Calculated properties

Within r2SCAN+rVV10, HgCaLi2 (Fm-3m, No. 225) is found to have a spectral bandwidth of optical hyperbolicity of 0.00 eV, a C* value in CIELAB colour space of 18, a L* of 78, a red–green coordinate a* of 0.00, a colour coordinate b* of 18 and a lowest principal plasma energy of 4.82 eV.